Computed values

Task: estimate the GGA-PBEsol result for iron vanadate [Immm, #71] (remark: doubtful: it includes the strain energy of another functional's geometry).
Answer: ΔE_f -1.89 eV atom⁻¹
In the lab, FeVO4 (P-1) shows a formation enthalpy of -277.72 kcal/mol, or -2.0072 eV/atom (298 K).

Q: What does GGA-PBE give for GeSi5 [Amm2, #38]?
A: The lattice constant a is 6.412 Å, the lattice parameter b is 3.882 Å, the c-axis length is 20.17 Å, the theoretical density is 2.819 g/cm3 and the average distance from each atom to its closest neighbor is 2.371 Å.

Task: estimate the PET-MAD-S 1.6 (machine-learned potential) result for In3PAsSb [Imm2, #44] (remark: without LO-TO splitting).
Answer: highest-frequency Γ mode without LO–TO splitting 287 cm⁻¹

Task: estimate the PET-OMAD-S (machine-learned potential) result for Sn2Si3Ge5 [R3m, #160] (uniaxial strain ε = +0.75% along [0001]).
Answer: energy difference ΔE with respect to the unstrained lattice 0.449 meV/atom and axial stress under uniaxial loading (tensile positive) 0.781 GPa

Q: What does MACE-MPA-0+D3(BJ) (machine-learned potential) give for thortveitite-type cadmium pyroarsenate?
A: The ΔE_f is -1.42 eV atom⁻¹.

Task: estimate the HSE06@PBE result for Ga3AlN4 [P3m1] (+2.4% biaxial strain in the (10-10) plane).
Answer: calculated electronic band gap 3.19 eV
Experimentally, Al0.25Ga0.75N (alloy) has an optical gap of 4.2 eV (film, nanostructure, 10 K, approximate absorption edge, waveguide layer in GaN quantum dot heterostructure, photoluminescence excitation).

Task: estimate the GGA-PBEsol result for In3GaO6 [R3] (+2% biaxial strain in the (0001) plane, other dimensions held).
Answer: direction-averaged in-plane stress σ_ip (positive for tension) 8.294 GPa

Task: estimate the GGA-PBE result for zinc-blende SnGe.
Answer: average DOS within approximately ±0.2 eV of the Fermi level 0.039 states/eV per atom